| compound | symmetry | system | method | result |
|---|---|---|---|---|
| ordered Hf$_{3.5}$Ti$_{0.5}$Ru | No. 1 | - | DFT (PBEsol) | E$_{form}$ -0.27 eV atom⁻¹ |
| Sc$_{4}$Ga$_{3}$Ge | No. 25 | neutral germanium-on-scandium antisite (next to 6 Ga and 1 Ge), 32-atom cell | r2SCAN meta-GGA | DOS within ~0.4 eV of E$_{F}$ 0.630 states/eV per atom |